First-principles data

r2SCAN+rVV10 gives cubic CsPbBr3 a lowest optical vibration of 17 cm⁻¹ and a highest vibration at Γ, with the longitudinal shift of 168 cm⁻¹.
r2SCAN+rVV10 predicts that tetragonal NbCl5 (I4/m, no. 87) has a lowest optical vibration of -153 cm⁻¹ and a highest vibration at Γ, with the longitudinal shift of 425 cm⁻¹.